Computed values

## Zn impurity in Al3Ga33N36
VASP (HSE06 on PBE+U geometries) results
barrier to hole capture: 0.113 eV
luminescence energy: 2.56 eV

## strained Si(111) (+2%) functionalized with ⅔ monolayer of H and ⅓ monolayer of Cl
DFT (PBEsol) results
grafting energy: -0.224 eV per site

## 10-nm-thick Ca-doped Ga18In18N36
VASP (HSE06 on PBE+U geometries) results
level above the valence edge: 0.5262 eV
log10 of the SRH lifetime: -6.94 s
log10 of the internal quantum efficiency at 10 A/cm²: 1.68 %

## MoSi2-type Zr2Pd (I4/mmm), (110) surface
r2SCAN+rVV10 results
surface energy: 2.07 J/m²

## CuScO2 with Ca impurities at 10^20.4 cm⁻³, obtained under growth conditions of T = 950 °C, anion share 0.6 and Cu share 1
VASP (PBEsol with hybrid band edges) results
log10 of the holes per cm³: 18.64
supersaturation: 0.0676 eV

## La3Mg4Ge4 (Immm), (110) slab
DFT (r2SCAN) results
work function: 2.40 eV

## Zr3Nb2Ge3 (P63/mcm), interstitial He
DFT (r2SCAN) results
binding energy of one added He atom: -2.12 eV
volume that one added He atom takes up: 4.5 Å³
change of the cell's net moment with one He atom added: 0.00 μB

## pyrochlore Ca2Sb2O7
DFT (r2SCAN) results
energy of formation: -2.33 eV per atom

## YbPtZn (Pnma), (210) slab
DFT (r2SCAN) results
surface energy: 1.09 J/m²

## VPS (Immm)
DFT (PBE) results
density: 4.43 g/cm³
energy above competing phases: 125 meV/atom
cohesive energy: 4.63 eV/atom
states at Fermi level: 0.47 per eV per atom

## PbOF (C2/c)
DD-r2SCANH with spin-orbit coupling results
calculated band gap: 2.27 eV

## CdB2O4 (P63)
PBE0 results
band gap by PBE0: 6.10 eV

## Cs2ZnO2 (I4/mmm)
DFT (r2SCAN) results
density: 4.50 g/cm³
energy above competing phases: 31 meV/atom
cohesive energy: 3.11 eV/atom

## LiFeP (P4/nmm)
DFT (r2SCAN) results
largest atomic moment: 2.37 μB
magnetisation: 0.00 T
size of the spin polarisation at Fermi level: 0.0 %
lead of parallel spins over the best other order: -168 meV per magnetic atom

## Sr–O in Al4Ga32N36
VASP (PBE+U) results
level above the valence edge: 0.6358 eV
log10 of the hole capture coefficient: -6.72 cm³/s
DLTS peak temperature: 297 K
luminescence energy: 2.38 eV

## Cr2N (P-31m), (11-21) surface
DFT (r2SCAN) results
surface energy: 1.70 J/m²